First-principles data

We ran DFT (r2SCAN) on platinum disulfide (#205) and found that its density of states within about 0.4 eV of the Fermi level is 0.612 states/eV per atom. When Fe<sub>5</sub>B<sub>2</sub>Si (#140) is calculated with DFT-PBE, the lattice constant a is 5.504 Å and the lattice constant c is 10.29 Å. Experimentally, it has a = 5.54, c = 10.32 Å (Cr5B3 type). We ran SevenNet-0+D3(BJ) (machine-learned potential) on InGaS2 (R3m) and found that its bulk modulus is 36 GPa. When CdMnS<sub>2</sub> (#12) (under biaxial strain of +3% in the (001) plane, other dimensions fixed) is calculated with DFT-PBE, the magnetic moment is 0.0 μB/atom. We ran DFT-PBE on ZnSnAs2 (P3m1) and found that its formation energy is -0.1 eV/atom. When ZnSnAs2 (I-42d) is measured, the formation enthalpy is -58.6 kJ/mol. When strontium carbide-I (under uniaxial strain of -1.5% in the [110] direction) is calculated with DFT-PBEsol, the lowest optical phonon at the zone centre (negative if imaginary) is 190.5 cm⁻¹. When thorium monosilicide (#194) is calculated with DFT (r2SCAN), the density of states within about 0.2 eV of the Fermi level is 0.198 states/eV per atom and the mean Fermi velocity is 3.360 10⁵ m/s. When Ta<sub>4</sub>MnS<sub>8</sub> (#194) (+2.4% biaxial strain parallel to (0001)) is calculated with DFT-PBE, the lattice constant a is 6.844 Å, the lattice constant c is 12.36 Å, the density is 6.856 g/cm³, the mean distance to the nearest neighbour is 2.496 Å, the shortest distance from S to its first shell of neighbours is 2.470 Å and the longest distance from S to its first shell of neighbours is 2.528 Å. We ran DFT (r2SCAN) on Al3As2Sb (P2/m) and found that its density is 4.872 g/cm³, its mean distance to the nearest neighbour is 2.667 Å, its lattice constant a is 6.616 Å, its lattice constant b is 3.794 Å, its lattice constant c is 9.575 Å and its β of the conventional cell is 90.02 °. We ran DFT-PBEsol on K<sub>2</sub>La<sub>2</sub>SiC<sub>3</sub>O<sub>12</sub> (#6) (+1.5% biaxial strain parallel to (001)) and found that its energy relative to the unstrained cell is 0.698 meV/atom and its mean in-plane stress, positive in tension is 0.604 GPa. We ran DFT-PBE on fcc iron (remark: not the ground state) and found that its density of states within about 0.2 eV of the Fermi level is 1.484 states/eV per atom, its mean Fermi velocity is 3.761 10⁵ m/s, its spin polarisation near the Fermi level is 12.25 % and its largest spin moment on one atom is 1.000 μB. Experiment gives it an ordered moment of 0.7 μB (γ, for Fe, neutron diffraction). We ran DFT (r2SCAN) on Bi2TiAlO6 (P4/mmm) (at 1.5 GPa) and found that its volume is 11 Å³/atom.